Simulation summary

Compound; Space group; System; Method; ²⁷Al quadrupolar coupling constant [MHz]; Asymmetry parameter η; Voronoi spin population of the atom [electrons]; s-projected spin magnetization within the atom's PAW sphere [electrons]; Atomic p spin population ρ_p (PAW sphere) [electrons]; d contribution to the site's PAW-sphere spin magnetisation [electrons]
wurtzite AlN; -; nitrogen self-interstitial (Nᵢ), charge 0, spin 1/2, about Cs symmetry, nucleus: Al with 4 N at 1.83 to 1.88 Å, 1.83 Å from the atom with the most spin; HSE06; 8.96; 0.16; -0.003; -0.003; -0.005; 0.002
α-Al2O3; R-3c; interstitial Cu, charge +3, spin 1, about S6 symmetry, nucleus: Al with 6 O at 1.80 to 1.98 Å, 2.28 Å from the atom with the most spin, mean of 2 alike; HSE06; -0.72; 0.00; -0.006; -0.001; -0.002; -0.001